First-principles data

crystal	space group	functional	near-Fermi-level density of states (DOS, window half-width ≈ 0.4 eV) [states/eV per atom]
titanium disulfide	Pa-3	r2SCAN meta-GGA	0.544